Crystal, Space group, System, Functional, Remark, Result
gold, "Fm-3m, cubic", "vacancy-mediated In diffusion on the Au sublattice, path: the lowest for long-range travel", RPBE, a rival form or path lies close; the same calculation in PBEsol missed its lab check, "minimum eigenvalue of ΔPij = Pij(saddle) − ⟨Pij(ground state)⟩, averaged over orientations, P being the elastic dipole tensor (positive for expansion) 1.1 eV; intermediate principal component of the activation elastic dipole, saddle point minus orientation-averaged ground state (positive if it expands the crystal) 1.3 eV; highest principal value of the activation elastic dipole tensor (saddle point minus orientation-averaged ground state, positive for expansion) 5.1 eV"
monoclinic HfO2(010) between W(110) electrodes with 5.6 more O per nm², -, W atom (bonded to 2 O at 1.96 to 2.19 Å and 8 W at 2.71 to 3.31 Å; bonded to the added O; in the electrode's outer plane) at interstitial O (1.3 Å outside the electrode's outer plane) in a stack, PBEsol ΔSCF on r2SCAN geometries, atoms' shifts narrowly missed their lab check; one small model of the interface, "W 4f7/2 BE (vs. EF, calibrated to one measured line) 31.72 eV; ΔEB(W 4f) relative to the electrode-interior average without the defect 0.58 eV; W 4f binding energy shift due to initial-state effects, relative to the line averaged over the electrode interior before the defect is introduced 0.71 eV; W 4f CLS, final-state part (ref. electrode interior mean, no defect) -0.13 eV"
bare (-111) surface of monoclinic HfO2, -, "F atom (in F5W; bonded to W, and to Hf of the surface; F-W 1.98 Å, F-surface Hf 2.17 Å) of the adsorbed product of the step WF6 → WF5* + F*, coverage 0.76 per nm²", PBEsol ΔSCF on r2SCAN+rVV10 geometries, "its lab check passed, but had no case like this; the product may have lower forms", "EB(F 1s) (adsorbate-free surface E_vac = 0, calibrated to one experimental line) 691.03 eV"
"hydroxylated monoclinic ZrO2 (001) slab, 7.5 bridging OH per nm², 7.5 OH per nm² replaced by Br", -, "reaction OH(surface) + 1/2 Br2(g) → Br(surface) + 1/2 O2(g) + 1/2 H2(g), 1.07 nm² cell", rev-vdW-DF2//r2SCAN+rVV10, not checked against measurements, mean energy of reaction for building up this coverage from zero 2.11 eV